Computed values

Compound; Symmetry; System; Theory; Result; observed
CuBaLi3Se3; Pmma; -; r²SCAN+rVV10; "D_calc 4.72 g/cc; formation energy with respect to competing phases 30 meV/atom; cohesive energy 3.82 eV atom⁻¹"; -
Fe2SiO4; Pnma; -; r²SCAN+U; D_calc 4.37 g/cc; density = 4.39 g/cm³ (fayalite (olivine))
RuCoP; P4/nmm; -; r²SCAN+rVV10; "D_calc 8.44 g/cc; formation energy with respect to competing phases 158 meV/atom; cohesive energy 5.43 eV atom⁻¹; electronic density of states at the Fermi level N(EF) 0.81 per eV per atom"; -
MgRbP; P4/nmm; -; DFT (PBE); "D_calc 2.84 g/cc; formation energy with respect to competing phases -125 meV/atom; cohesive energy 2.55 eV atom⁻¹"; -
CNSBr; P2_1; -; r²SCAN+D4; D_calc 2.48 g/cc; -
CdNb2O6; C2/m; -; r²SCAN+rVV10; "D_calc 5.52 g/cc; formation energy with respect to competing phases 28 meV/atom; cohesive energy 6.17 eV atom⁻¹"; CdNb2O6 (Pbcn): density = 5.93 g/cm³ (single crystal, 290 K)
Ru5FeTi2B2; P4/mbm; -; r2SCAN meta-GGA; "D_calc 9.14 g/cc; formation energy with respect to competing phases -22 meV/atom; cohesive energy 6.33 eV atom⁻¹; electronic density of states at the Fermi level N(EF) 0.48 per eV per atom"; -
Os3Al2Ge3; P-1; -; r2SCAN meta-GGA; "D_calc 11.55 g/cc; formation energy with respect to competing phases 41 meV/atom; cohesive energy 5.63 eV atom⁻¹"; -
ordered Ge0.5Si0.5H3Br; Cm; -; r²SCAN+D4; "D_calc 2.51 g/cc; formation energy with respect to competing phases 52 meV/atom"; -
OsWB; Fddd; no spin; r2SCAN meta-GGA; "D_calc 18.20 g/cc; cohesive energy 7.51 eV atom⁻¹; electronic density of states at the Fermi level N(EF) 0.32 per eV per atom"; -
AlTiZr; P6_3/mmc; -; r2SCAN meta-GGA; "D_calc 4.96 g/cc; formation energy with respect to competing phases 38 meV/atom; cohesive energy 5.01 eV atom⁻¹; electronic density of states at the Fermi level N(EF) 0.94 per eV per atom"; -
ErRh2Ge2; I4/mmm; -; DFT (PBE); "D_calc 9.80 g/cc; formation energy with respect to competing phases 1 meV/atom; electronic density of states at the Fermi level N(EF) 0.53 per eV per atom"; -
Ce2Ta5O9; P4/mmm; -; DFT (PBE); "D_calc 10.55 g/cc; formation energy with respect to competing phases 204 meV/atom; cohesive energy 7.26 eV atom⁻¹; electronic density of states at the Fermi level N(EF) 1.31 per eV per atom"; -
N2S5Cl8O4; P1; -; r²SCAN+D4; "D_calc 2.14 g/cc; formation energy with respect to competing phases 244 meV/atom"; -
lithium nitride; Pm-3m; -; r2SCAN meta-GGA; "D_calc 1.00 g/cc; formation energy with respect to competing phases 8 meV/atom; cohesive energy 2.82 eV atom⁻¹"; Li3N (P6/mmm): density = 1.3 g/cm³
EuSi2O2N2; Cmc2_1; -; r2SCAN meta-GGA; "D_calc 5.20 g/cc; cohesive energy 6.05 eV atom⁻¹"; -
GaCuLa2O6; R-3; -; r2SCAN meta-GGA; "D_calc 7.18 g/cc; formation energy with respect to competing phases 37 meV/atom; cohesive energy 5.74 eV atom⁻¹"; -
Cu2Nd2O5; Pbam; -; r2SCAN meta-GGA; "D_calc 7.65 g/cc; formation energy with respect to competing phases 33 meV/atom"; -
CoOsF6; R-3; -; r²SCAN+U; D_calc 5.94 g/cc; -
Bi2PbO4Br2; Ccce; -; r²SCAN+rVV10; "D_calc 8.58 g/cc; formation energy with respect to competing phases 37 meV/atom; cohesive energy 3.68 eV atom⁻¹"; -
cupric oxide; P4_2/m; -; r²SCAN+rVV10; "D_calc 6.68 g/cc; formation energy with respect to competing phases 51 meV/atom; cohesive energy 4.24 eV atom⁻¹; electronic density of states at the Fermi level N(EF) 0.09 per eV per atom"; CuO (C2/c): density = 6.4 g/cm³ (293 to 298 K), cohesive energy = 744.8 kJ/mol (298.15 K, atomisation enthalpy at 298 K)
β-Ni3Sb; Fm-3m; -; r2SCAN meta-GGA; "D_calc 9.81 g/cc; formation energy with respect to competing phases 68 meV/atom; cohesive energy 4.19 eV atom⁻¹; electronic density of states at the Fermi level N(EF) 0.61 per eV per atom"; -
orthorhombic dicobalt carbide; Pnnm; -; DFT (PBE); "D_calc 7.66 g/cc; cohesive energy 5.77 eV atom⁻¹"; density = 7.76 g/cm³
Li6KAsSe2; P4/nmm; -; r2SCAN meta-GGA; "D_calc 2.83 g/cc; formation energy with respect to competing phases 26 meV/atom; cohesive energy 2.98 eV atom⁻¹"; -
Mo2K3Br9; P6_3/m; -; r²SCAN+rVV10; "D_calc 4.06 g/cc; formation energy with respect to competing phases -21 meV/atom; cohesive energy 3.32 eV atom⁻¹"; -
FeNi4P; Pmn21; -; r2SCAN meta-GGA; "D_calc 8.24 g/cc; formation energy with respect to competing phases 130 meV/atom; cohesive energy 4.64 eV atom⁻¹; electronic density of states at the Fermi level N(EF) 0.66 per eV per atom"; -
InFeCdS4; P3m1; -; r2SCAN meta-GGA; "D_calc 4.17 g/cc; cohesive energy 3.47 eV atom⁻¹"; -
ThGeOS2; P4/nmm; -; r²SCAN+rVV10; "D_calc 6.66 g/cc; formation energy with respect to competing phases 101 meV/atom; cohesive energy 5.95 eV atom⁻¹"; -
MnAgF3; R3; -; r2SCAN meta-GGA; "D_calc 5.35 g/cc; formation energy with respect to competing phases 105 meV/atom; cohesive energy 3.92 eV atom⁻¹"; -
TlVHBr2; Cmcm; -; r²SCAN+U+rVV10; "D_calc 5.81 g/cc; formation energy with respect to competing phases 50 meV/atom"; -
Mo3VO6; Pc; -; r²SCAN+U; "D_calc 6.24 g/cc; formation energy with respect to competing phases 13 meV/atom"; -
lead bismuth oxyiodide; Cmcm; -; optB86b-vdW; "D_calc 8.48 g/cc; formation energy with respect to competing phases -61 meV/atom"; -